| crystal | symmetry | case | method | remark | result |
|---|---|---|---|---|---|
| KZr4N5 | R-3m | - | r2SCAN+rVV10 | - | energy of formation -1.77 eV per atom |
| Na3Cu26 | Cmcm | - | r2SCAN+rVV10 | - | density 7.10 g/cm³; energy above competing phases 27 meV/atom; cohesive energy 3.79 eV/atom; states at Fermi level 0.31 per eV per atom |
| CuZnTi<sub>4</sub>N<sub>3</sub> | #156 | - | OFR2 | - | net moment 0.00 μB per atom |
| Hf<sub>9</sub>Zr<sub>12</sub>N<sub>22</sub> | #166 | - | r2SCAN | - | energy of formation -1.91 eV per atom |
| SrCa2SiO5 | P21/c | - | r2SCAN | - | energy of formation -3.26 eV per atom |
| Ga<sub>2</sub>AlS<sub>4</sub> | #166 | - | r2SCAN+rVV10 | - | energy of formation -0.94 eV per atom |
| Mg<sub>2</sub>W<sub>3</sub>O<sub>8</sub> | #186 | - | DD-r2SCANH with spin-orbit coupling | - | computed band gap 3.50 eV |
| Zn<sub>15</sub>Hf<sub>16</sub>OsO<sub>48</sub> | #146 | - | r2SCAN | - | density 8.61 g/cm³; energy above competing phases 98 meV/atom; cohesive energy 6.17 eV/atom |
| TiPd<sub>5</sub>In<sub>4</sub>(010) slab | #65 | slab: large | r2SCAN | - | adsorption energy of O by r2SCAN 1.11 eV; adsorption energy of CO by r2SCAN -0.66 eV; adsorption energy of O less that of CO by r2SCAN 1.77 eV |
| CrNb14O15 | Pmmm | (001) surface | r2SCAN | - | surface energy 1.30 J/m² |
| YSnF7 | P21 | - | r2SCAN+rVV10 | or more | hole mass in the heaviest direction 50 mₑ |
| Cu<sub>8</sub>Mo<sub>3</sub>O<sub>16</sub>(SO<sub>4</sub>) | #6 | - | HSE06 | - | net moment 0.06 μB per atom |
| Sr5O2(AsO4)2 | P4212 | - | HSE06 | - | computed band gap 3.79 eV |
| Cd<sub>3</sub>SF<sub>4</sub> | #166 | - | r2SCAN+rVV10 | - | volume 14.7 Å³ per atom |
| RuTeS(010) slab | #61 | - | r2SCAN+rVV10 | - | surface energy 1.15 J/m² |
| Ti<sub>2</sub>WC<sub>2</sub>N | #194 | Cu at infinite dilution | r2SCAN | - | heat of solution of Cu 2.06 eV; heat of solution of Cu at saturation 2.06 eV; change of volume by one atom of Cu 0.0 Å³; excess of the heat at saturation over that from the element 0.00 eV |